First-principles data

The (Al$_{Y}$–Hf$_{Y}$) defect complex in cubic yttrium oxide (Ia-3, No. 206) (most stable geometry for each charge state) was studied in DD-r²SCAN (remark: not checked against measurements), where its relaxation volume of the defect with charge 0 equals -14.0 Å³.
Within HSE, the vanadium interstitial in zircon-type hafnium silicate (at the energy minimum of the migration path) (remark: not checked against measurements) is found to have a defect relaxation volume in charge state +2 at E$_{F}$ = E$_{VBM}$ of 9.9 Å³ and a relaxation volume at charge +2, Fermi level at the bottom of the conduction band of 17.8 Å³.
The (Mg$_{Zr}$–Ti$_{Zr}$) defect complex in m-zirconia (most stable geometry for each charge state) was studied in DD-r²SCAN (remark: not checked against measurements), where its relaxation volume of the defect with charge 0 equals -4.8 Å³, its dE_f/dε for biaxial strain in the (001) plane, tension positive, q = 0 equals 137 meV/% and its strain coefficient of the formation energy for uniaxial stress along [100], tension positive, charge state q = 0 equals -16 meV/%.
Within DD-r²SCAN, Mg on Si's site next to O on C's site in 4H-SiC (P63mc) (in its lowest form at each charge) (remark: not checked against measurements) is found to have a defect relaxation volume in charge state +1 at E$_{F}$ = E$_{VBM}$ of 4.1 Å³, a relaxation volume at charge +1, Fermi level at the bottom of the conduction band of 4.6 Å³, a dΔE_f/dε for (001) in-plane biaxial strain (positive in tension), q = +1, ε$_{F}$ = 0 at the VBM of -153 meV/%, a strain derivative of the defect formation energy for uniaxial stress along [100] (tensile strain positive), charge state +1, E$_{F}$ at the VBM, minimum over defect orientations of -89 meV/% and a strain coefficient of the formation energy (tension positive) for uniaxial loading along [100] with free lateral relaxation, most positive over orientations, charge +1, Fermi level at E$_{V}$ of -19 meV/%.
Within HSE, the (S$_{O}$–W$_{Hf}$) defect complex in monoclinic hafnium oxide (most stable geometry for each charge state) (remark: not checked against measurements) is found to have a defect relaxation volume in charge state +2 at E$_{F}$ = E$_{VBM}$ of -0.3 Å³, a relaxation volume at charge +2, Fermi level at the bottom of the conduction band of -0.2 Å³, a dΔE_f/dε for (001) in-plane biaxial strain (positive in tension), q = +2, ε$_{F}$ = 0 at the VBM of -134 meV/% and a formation energy change per unit tensile strain under [100] uniaxial stress, q = +2, E$_{F}$ at the valence band maximum of 72 meV/%.
Within HSE, the (N$_{As}$–Sn$_{Ga}$) defect complex in GaAs (gallium arsenide) (most stable geometry for each charge state) is found to have a relaxation volume of the defect with charge 0 of -14.6 Å³, a dE_f/dε for biaxial strain in the (001) plane, tension positive, q = 0 of 76 meV/%, a strain derivative of the defect formation energy for uniaxial stress along [110] (tensile strain positive), charge state 0, minimum over defect orientations of 12 meV/% and a dE_f/dε for uniaxial stress ∥ [110] (ε > 0 in tension, q = 0, max. over orientations) of 62 meV/%.
The (Hf$_{Al}$–Hf$_{Al}$) defect complex in AlN (aluminum nitride) (most stable geometry for each charge state) was studied in HSE (remark: not checked against measurements), where its defect relaxation volume in charge state -1 at E$_{F}$ = E$_{VBM}$ equals 20.1 Å³, its relaxation volume at charge -1, Fermi level at the bottom of the conduction band equals 13.1 Å³, its dΔE_f/dε for (001) in-plane biaxial strain (positive in tension), q = -1, ε$_{F}$ = 0 at the VBM equals -623 meV/%, its strain derivative of the defect formation energy for uniaxial stress along [100] (tensile strain positive), charge state -1, E$_{F}$ at the VBM, minimum over defect orientations equals -230 meV/% and its strain coefficient of the formation energy (tension positive) for uniaxial loading along [100] with free lateral relaxation, most positive over orientations, charge -1, Fermi level at E$_{V}$ equals -204 meV/%.
Ga on Si's site next to interstitial Ni in diamond cubic Si (Fd-3m) (in its lowest form at each charge) was studied in HSE, where its relaxation volume of the defect with charge 0 equals 10.4 Å³, its minimum dE_f/dε over defect orientations for biaxial tensile strain in the (001) plane, charge state 0 equals -92 meV/%, its largest (most positive or least negative) strain derivative of the formation energy among defect orientations, (001) biaxial tension, q = 0 equals -58 meV/%, its strain derivative of the defect formation energy for uniaxial stress along [110] (tensile strain positive), charge state 0, minimum over defect orientations equals -51 meV/% and its dE_f/dε for uniaxial stress ∥ [110] (ε > 0 in tension, q = 0, max. over orientations) equals -4 meV/%.
Within HSE, the (B$_{Ga}$–Be$_{i}$) defect complex in GaN (gallium nitride) (most stable geometry for each charge state) (remark: not checked against measurements) is found to have a relaxation volume of the defect with charge 0 of 3.3 Å³, a dE_f/dε for biaxial strain in the (001) plane, tension positive, q = 0 of -177 meV/%, a strain derivative of the defect formation energy for uniaxial stress along [100] (tensile strain positive), charge state 0, minimum over defect orientations of -154 meV/% and a dE_f/dε for uniaxial stress ∥ [100] (ε > 0 in tension, q = 0, max. over orientations) of 127 meV/%.
S trapped at a vacancy of N in TiAlN2 (I41/amd) (S next to 3 Al and 3 Ti and 2 N) was studied in r²SCAN (remark: rough, from a coarse k-mesh), where its trace of the relaxation volume tensor equals 12.0 Å³.
Within HSEsol, Mg on Al's site next to Si on Al's site in α-Al2O3 (R-3c) (in its lowest form at each charge) (remark: the pair may not be bound; not checked against measurements) is found to have a defect relaxation volume in charge state -2 at E$_{F}$ = E$_{VBM}$ of 13.3 Å³, a relaxation volume at charge -2, Fermi level at the bottom of the conduction band of -2.6 Å³, a dΔE_f/dε for (001) in-plane biaxial strain (positive in tension), q = -2, ε$_{F}$ = 0 at the VBM of -578 meV/%, a strain derivative of the defect formation energy for uniaxial stress along [100] (tensile strain positive), charge state -2, E$_{F}$ at the VBM, minimum over defect orientations of -220 meV/% and a strain coefficient of the formation energy (tension positive) for uniaxial loading along [100] with free lateral relaxation, most positive over orientations, charge -2, Fermi level at E$_{V}$ of -193 meV/%.
Within r²SCAN, the (B$_{Si}$–P$_{Si}$) defect complex in Si$_{2}$N$_{2}$O (disilicon dinitride oxide) (Cmc2$_{1}$, No. 36) (most stable geometry for each charge state) (remark: the pair may not be bound; not checked against measurements) is found to have a defect relaxation volume in charge state -2 at E$_{F}$ = E$_{VBM}$ of 2.3 Å³, a relaxation volume at charge -2, Fermi level at the bottom of the conduction band of -19.0 Å³, a dΔE_f/dε for (001) in-plane biaxial strain (positive in tension), q = -2, ε$_{F}$ = 0 at the VBM of -76 meV/% and a formation energy change per unit tensile strain under [100] uniaxial stress, q = -2, E$_{F}$ at the valence band maximum of -7 meV/%.
Within DD-r²SCAN, C on N's site next to C on N's site in BN (F-43m) (in its lowest form at each charge) (remark: not checked against measurements) is found to have a defect relaxation volume in charge state +1 at E$_{F}$ = E$_{VBM}$ of 4.8 Å³, a relaxation volume at charge +1, Fermi level at the bottom of the conduction band of 5.4 Å³, a lower bound over defect orientations of the formation energy change per unit tensile biaxial strain in the (001) plane, charge +1, Fermi level at VBM of -236 meV/%, a biaxial strain coefficient of the defect formation energy ((001) plane, tensile positive), highest value over all orientations, charge state +1, Fermi energy at the valence-band edge of -110 meV/%, a strain derivative of the defect formation energy for uniaxial stress along [110] (tensile strain positive), charge state +1, E$_{F}$ at the VBM, minimum over defect orientations of -129 meV/% and a strain coefficient of the formation energy (tension positive) for uniaxial loading along [110] with free lateral relaxation, most positive over orientations, charge +1, Fermi level at E$_{V}$ of 18 meV/%.
The (B$_{Ge}$–S$_{Ge}$) defect complex in Ge (germanium) (most stable geometry for each charge state) was studied in DD-r²SCAN, where its defect relaxation volume in charge state +1 at E$_{F}$ = E$_{VBM}$ equals -13.2 Å³, its relaxation volume at charge +1, Fermi level at the bottom of the conduction band equals -5.5 Å³, its dΔE_f/dε for (001) in-plane biaxial strain (positive in tension), q = +1, ε$_{F}$ = 0 at the VBM equals 79 meV/%, its strain derivative of the defect formation energy for uniaxial stress along [110] (tensile strain positive), charge state +1, E$_{F}$ at the VBM, minimum over defect orientations equals 0 meV/% and its strain coefficient of the formation energy (tension positive) for uniaxial loading along [110] with free lateral relaxation, most positive over orientations, charge +1, Fermi level at E$_{V}$ equals 78 meV/%.
The (N$_{O}$–V$_{La}$) defect complex in rhombohedral lanthanum aluminate (R-3c, No. 167) (most stable geometry for each charge state) was studied in r²SCAN (remark: rough, as the host's stress is far from linear; not checked against measurements), where its defect relaxation volume in charge state +1 at E$_{F}$ = E$_{VBM}$ equals 2.8 Å³ and its relaxation volume at charge +1, Fermi level at the bottom of the conduction band equals 1.9 Å³.
The (Zr$_{Si}$–K$_{i}$) defect complex in low quartz (silica) (most stable geometry for each charge state) was studied in HSE (remark: depends on the cell's size; not checked against measurements), where its defect relaxation volume in charge state +1 at E$_{F}$ = E$_{VBM}$ equals 51.4 Å³, its relaxation volume at charge +1, Fermi level at the bottom of the conduction band equals 68.2 Å³, its dΔE_f/dε for (001) in-plane biaxial strain (positive in tension), q = +1, ε$_{F}$ = 0 at the VBM equals -202 meV/%, its strain derivative of the defect formation energy for uniaxial stress along [100] (tensile strain positive), charge state +1, E$_{F}$ at the VBM, minimum over defect orientations equals -138 meV/% and its strain coefficient of the formation energy (tension positive) for uniaxial loading along [100] with free lateral relaxation, most positive over orientations, charge +1, Fermi level at E$_{V}$ equals -32 meV/%.
Within DD-r²SCAN, a Fe$_{Si}$ center in zinc blende Si$_{0.5}$Ge$_{0.5}$ (ordered alloy, ground-state structure in each charge state) (remark: the spin is unsure; not checked against measurements) is found to have a relaxation volume of the defect with charge 0 of 2.6 Å³, a dE_f/dε for biaxial strain in the (001) plane, tension positive, q = 0 of -19 meV/%, a strain derivative of the defect formation energy for uniaxial stress along [110] (tensile strain positive), charge state 0, minimum over defect orientations of -36 meV/% and a dE_f/dε for uniaxial stress ∥ [110] (ε > 0 in tension, q = 0, max. over orientations) of 18 meV/%.
Within r²SCAN, Zr on B's site next to a vacancy of B in cubic BAs (F-43m) (in the lowest form on its migration path) (remark: a rival form or path lies close; not checked against measurements) is found to have a defect relaxation volume in charge state -2 at E$_{F}$ = E$_{VBM}$ of 17.6 Å³ and a relaxation volume at charge -2, Fermi level at the bottom of the conduction band of 19.9 Å³.
Mn on Ti's site next to a vacancy of Ti in α-Ti (P63/mmc) (in the lowest form on its migration path) was studied in GGA-PBEsol (remark: a rival form or path lies close; this method missed its lab check), where its trace of the relaxation volume tensor equals -12.1 Å³.
Within r²SCAN, the (Li$_{Zn}$–Na$_{Zn}$) defect complex in ZnO (zinc oxide) (most stable geometry for each charge state) (remark: the pair may not be bound; not checked against measurements) is found to have a defect relaxation volume in charge state -2 at E$_{F}$ = E$_{VBM}$ of 0.8 Å³, a relaxation volume at charge -2, Fermi level at the bottom of the conduction band of -2.5 Å³, a dΔE_f/dε for (001) in-plane biaxial strain (positive in tension), q = -2, ε$_{F}$ = 0 at the VBM of -13 meV/% and a formation energy change per unit tensile strain under [100] uniaxial stress, q = -2, E$_{F}$ at the valence band maximum of -3 meV/%.
One Br atom captured by the W monovacancy in WC (tungsten carbide) (P-6m2, No. 187) (Br coordination: 6 C + 2 W) was studied in r²SCAN (remark: rough, from a coarse k-mesh), where its trace of the relaxation volume tensor equals 5.1 Å³.
Interstitial Br in IrAl (Pm-3m) (another low site, Br next to 2 Al and 4 Ir, 1.57 Å from the nearest ideal Al site) was studied in r²SCAN (remark: the real crystal is probably full of vacancies, unlike this ideal one; rough, from a coarse k-mesh), where its trace of the relaxation volume tensor equals 33.5 Å³.
Within r²SCAN, the (Al$_{Ge}$–V$_{O}$) defect complex in rutile germanium dioxide (most stable geometry for each charge state) (remark: not checked against measurements) is found to have a defect relaxation volume in charge state -1 at E$_{F}$ = E$_{VBM}$ of 2.0 Å³, a relaxation volume at charge -1, Fermi level at the bottom of the conduction band of -6.3 Å³, a dΔE_f/dε for (001) in-plane biaxial strain (positive in tension), q = -1, ε$_{F}$ = 0 at the VBM of -131 meV/% and a formation energy change per unit tensile strain under [100] uniaxial stress, q = -1, E$_{F}$ at the valence band maximum of -35 meV/%.
Within HSE, the (Y$_{Ca}$–F$_{i}$) defect complex in cubic calcium fluoride (most stable geometry for each charge state) (remark: not checked against measurements) is found to have a relaxation volume of the defect with charge 0 of 3.6 Å³, a minimum dE_f/dε over defect orientations for biaxial tensile strain in the (001) plane, charge state 0 of -31 meV/%, a largest (most positive or least negative) strain derivative of the formation energy among defect orientations, (001) biaxial tension, q = 0 of -27 meV/%, a strain derivative of the defect formation energy for uniaxial stress along [110] (tensile strain positive), charge state 0, minimum over defect orientations of -8 meV/% and a dE_f/dε for uniaxial stress ∥ [110] (ε > 0 in tension, q = 0, max. over orientations) of -7 meV/%.
Within r²SCAN, a Ni$_{Mg}$ center in MgO (magnesium oxide) (most stable geometry for each charge state) (remark: not checked against measurements) is found to have a defect relaxation volume in charge state -1 at E$_{F}$ = E$_{VBM}$ of 3.8 Å³ and a relaxation volume at charge -1, Fermi level at the bottom of the conduction band of -6.0 Å³.
Be on In's site next to a vacancy of P in zinc-blende InP (F-43m) (in its lowest form at each charge) was studied in DD-r²SCAN, where its relaxation volume of the defect with charge 0 equals -28.8 Å³, its minimum dE_f/dε over defect orientations for biaxial tensile strain in the (001) plane, charge state 0 equals 95 meV/%, its largest (most positive or least negative) strain derivative of the formation energy among defect orientations, (001) biaxial tension, q = 0 equals 158 meV/%, its strain derivative of the defect formation energy for uniaxial stress along [110] (tensile strain positive), charge state 0, minimum over defect orientations equals 19 meV/% and its dE_f/dε for uniaxial stress ∥ [110] (ε > 0 in tension, q = 0, max. over orientations) equals 138 meV/%.
Within HSE, Ta on Sn's site next to a vacancy of Sn in rutile SnO2 (P42/mnm) (in the lowest form on its migration path) (remark: not checked against measurements) is found to have a defect relaxation volume in charge state -3 at E$_{F}$ = E$_{VBM}$ of 8.0 Å³ and a relaxation volume at charge -3, Fermi level at the bottom of the conduction band of -18.4 Å³.
Within HSE, Fe on Ga's site next to Zn on Ga's site in beta-Ga2O3 (C2/m) (in its lowest form at each charge) (remark: not checked against measurements) is found to have a defect relaxation volume in charge state -1 at E$_{F}$ = E$_{VBM}$ of 4.8 Å³ and a relaxation volume at charge -1, Fermi level at the bottom of the conduction band of -2.6 Å³.
Within GGA-PBEsol, an Ar$_{i}$ center in GaP (gallium phosphide) (at the energy minimum of the migration path) (remark: not checked against measurements) is found to have a relaxation volume of the defect with charge 0 of 26.6 Å³.
Within r²SCAN, the (C$_{i}$–V$_{Ti}$) defect complex in Al$_{2}$Ti (Cmmm, No. 65) (in the setting with a < b) is found to have a ΔV$_{rel}$, 216-site supercell of 2.4 Å³, a separation between the defect atom and its nearest Al neighbour of 2.01 Å, an offset of the C atom from the centre of the vacant lattice site of 2.13 Å and a Bader net charge of the carbon atom forming the defect of -2.75 e.
Interstitial N next to a vacancy of Al in Al (Fm-3m) was studied in r²SCAN, where its ΔV$_{rel}$, 216-site supercell equals 0.5 Å³, its separation between the defect atom and its nearest Al neighbour equals 1.93 Å and its offset of the N atom from the centre of the vacant lattice site equals 2.21 Å.
Within HSE, the (Mo$_{In}$–Zn$_{In}$) defect complex in bixbyite indium oxide (most stable geometry for each charge state) (remark: not checked against measurements) is found to have a defect relaxation volume in charge state +1 at E$_{F}$ = E$_{VBM}$ of -5.8 Å³ and a relaxation volume at charge +1, Fermi level at the bottom of the conduction band of 0.2 Å³.